First-principles data

Q: What does rev-vdW-DF2//r²SCAN+rVV10 give for the etch step (*O)3SiF + COF2(g) → (*O)2SiF2 + *OCOF (COF2 breaking the Si-O back bond) on F-terminated α-cristobalite SiO₂(101) (4.9 F nm⁻²) (supercell cross-section 1.63 nm²) (remark: not checked against measurements)?
A: The pre-reaction adsorption energy (negative = favorable) is -0.24 eV, the energy of the product state with respect to the non-interacting reactants is 0.34 eV and the reaction energy E_rxn of product formation at the best site located, referenced to infinitely separated reactants is 0.28 eV.

Q: What does LAK on r²SCAN geometries give for a Zn atom (neighbours O at 1.92, 1.94 and 1.99 Å; nearest metal Ga at 2.90 Å; 4.47 Å from the defect) with the most spin in its sphere at an O vacancy holding one H (charge 0; as H on metal; the missing O was bonded to 3 In and 1 Ga; nearest metals Ga at 1.7 Å, In at 2.0 Å, In at 2.3 Å, In at 2.5 Å and Ga at 3.4 Å) in amorphous form of InGaZnO₄ (remark: a learned potential made the glass; this form is never the stable one in HSE06)?
A: The site-projected s spin magnetisation (PAW sphere) is 0.080 electrons, the p-projected spin density integrated over the atomic PAW sphere is 0.066 electrons and the atomic d spin population ρd within the PAW radius is -0.005 electrons.

Task: estimate the RPBE result for vacancy-assisted diffusion of substitutional W on Al sites in aluminium (path: the lowest for long-range travel) (remark: the same calculation in PBEsol missed its lab check).
Answer: lowest eigenvalue of the saddle-point elastic dipole tensor relative to the orientation-averaged ground state (positive for lattice expansion) -3.5 eV, ΔP2 (ΔP1 ≤ ΔP2 ≤ ΔP3), principal values of the saddle-point elastic dipole minus the orientation-averaged ground-state dipole, positive = expansive 1.7 eV and maximum eigenvalue of the elastic dipole difference P_saddle − ⟨Pgs⟩, with ⟨ ⟩ the average over orientations (positive = expansive) 7.4 eV

Q: What does r²SCAN+rVV10 give for the reaction Cl* + H* → HCl(g) (recombinative desorption) at facing atoms of two dimer rows (Si-Cl and Si-H) on otherwise clean silicon (001)-(2×1) surface (periodic surface cell, 2.36 nm²) (remark: not checked against measurements; a state with two lone dangling bonds may have a lower, spin-polarized form)?
A: The reaction energy including product desorption is 2.75 eV, the reaction energy to the adsorbed products, before desorption is 2.34 eV and the desorption energy E_des (gaseous product) is 0.40 eV.

Task: estimate the RPBE ΔSCF on r²SCAN+rVV10 geometries result for a Cl atom (in Cl4Ta; bonded to Ta, and to Ir of the surface; Cl-Ta 2.56 Å, Cl-surface Ir 2.40 Å; one of 2 alike) of reacted TaCl5 (split into Cl4Ta (on Ir and O) and Cl (on Ir)) on Ir(111), with a quarter layer of O in fcc hollows (2×2) (coverage 0.98 per nm²) (remark: its lab check passed, but had no case like this; other products may be lower).
Answer: Fermi-referenced Cl 2p3/2 XPS binding energy calibrated to a single measured peak 198.13 eV

Task: estimate the r²SCAN ΔSCF on HSE06 geometries result for an O atom (bonded to 3 Al at 1.77 to 1.94 Å; 4.7 Å from the defect's centre; 3.6 Å into the amorphous Al2O3 from the interface) at an O vacancy with added 2 H (charge +4; 0.1 Å into the amorphous InGaZn4O7 from the interface) in a stack of amorphous Al2O3 on amorphous InGaZn4O7 (remark: atoms' shifts narrowly missed their lab check; one small model of the interface; includes a wider rearrangement of the stack; the passivant doesn't stay bonded at the defect).
Answer: EB(O 1s, with defect) − EB(O 1s, same atom without defect) 1.76 eV

Task: estimate the ωB97M-V//PBE0-D3(BJ) result for the gas-phase reaction SiHEt3 → SiEt3 + H.
Answer: bond dissociation enthalpy at 298 K 398.8 kJ/mol, Gibbs free energy of reaction at 298 K and 1 bar 363 kJ/mol, Gibbs free energy of reaction at 500 K and 1 bar 339 kJ/mol and Gibbs free energy of reaction at 700 K and 1 bar 313 kJ/mol

Q: What does HSE06-D3(BJ)//r²SCAN+rVV10 give for MoCl5 adsorbed on a full inhibitor layer of aniline (bound by aniline + OH* → C6H6N* + H2O; 4.2 per nm²), less one molecule per cell, on Cu2O(100) with 5.6 bridging OH per nm² (a model of copper's native oxide) (1.43 nm² cell) (remark: not checked against measurements; its electronic state is in doubt; the adsorbed precursor is ionized, so this holds only at about one per cell)?
A: The E_ads of the molecule (negative = bound) is -1.96 eV.